Simulation summary

We ran G0W0 from r2SCAN on (H3O)2NaAl3F12 (P63/mmc) and found that its calculated direct bandgap Eg,dir (G0W0 with SOC) is 12.76 eV and its calculated direct QP gap minus fundamental QP gap (G_0W_0, SOC included) is 0.00 eV.
When rock-salt ScS (Fm-3m) is calculated with DFT (PBE), the shear modulus is 53 GPa and the modulus of elasticity in tension is 134 GPa.
We ran r2SCAN+rVV10 on BaBiO2I (#123) and found that its density ρ is 6.98 g/cm³, its energy relative to competing phases is 123 meV atom⁻¹ and its E_coh is 4.33 eV/atom.
When CsTaS3 (cesium tantalum sulfide) (#194) is calculated with r2SCAN+rVV10, the total magnetic moment per atom is 0.00 Bohr magnetons per atom.
We ran r2SCAN+rVV10 on the Sm-Ti-Bi compound Sm3TiBi5 (#193) and found that its volume is 27.7 A^3/atom.
When the Cs-Au-Bi compound Cs2AuBi (#67) is calculated with r2SCAN+rVV10, the volume is 43.8 A^3/atom.
We ran r2SCAN meta-GGA on half-Heusler LuPtBi (F-43m) and found that its calculated E_gap is 0.00 eV.
When cuprous chromite (CuCrO2) (#194) is calculated with r2SCAN meta-GGA, the shear modulus is 60 GPa and the modulus of elasticity in tension is 161 GPa.
When cobalt tellurite (CoTeO3) (#62) is calculated with PBEsol+DMFT at 600 K, the magnetic-ion contribution to the states at the poorer edge of the DMFT gap (0 if there is no gap or a wide band sets it) is 26 % and the mean persistent Co moment (DMFT) is 2.9 Bohr magnetons.
We ran r2SCAN meta-GGA on tantalum arsenide (TaAs) (#109) and found that its shear modulus is 104 GPa and its modulus of elasticity in tension is 264 GPa.
We ran r2SCAN meta-GGA on PaSi3 (protactinium silicide) (#221) and found that its calculated E_gap is 0.00 eV.
We ran r2SCAN+rVV10 on alpha-molybdenum digermanide and found that its density ρ is 8.57 g/cm³, its energy relative to competing phases is -101 meV atom⁻¹, its E_coh is 4.89 eV/atom and its electronic DOS g(EF) is 0.10 per eV per atom. Experiment gives MoGe2 (β, MoSi2 type, I4/mmm) a density of 8.91 g/cm³ (calculated from X-ray cell).